Calculated properties

We ran r²SCAN molecular dynamics on one impact of a neutral 25 eV Ar atom on H-saturated (2×1) dimer surface of Si(100), one H per dimer atom, after 6.8 nm⁻² of H→Cl exchange (normal incidence, impact parameter 1.95 Å to Cl (1.9 Å above the top) and 1.23 Å to Si (2.5 Å below the top), slab at 0 K, at the instant of peak force on the projectile) (remark: one trajectory, not a mean) and found that its force on the projectile is 19.1 eV/Å, its distance from the projectile to the nearest Si atom is 1.70 Å, its depth of the projectile (below the host's highest atom, negative above it) is 1.03 Å and its kinetic energy of the projectile is 4.94 eV.

When one impact of a neutral 50 eV Ar atom on clean monoclinic HfO2(-111) surface (incident at 75° from the normal, on a line that passes 0.52 Å from O at the top and 1.84 Å from Hf 0.9 Å below the top, slab at 0 K, at the moment of the greatest force on the projectile) is calculated with r²SCAN molecular dynamics (remark: one trajectory, not a mean), the force on the projectile is 31.4 eV/Å, the distance from the projectile to the nearest O atom is 1.46 Å, the depth of the projectile (below the host's highest atom, negative above it) is -0.90 Å and the kinetic energy of the projectile is 28.26 eV.